Calculated properties

- LiSrGa4 (P6/mmm): r2SCAN K0 50 GPa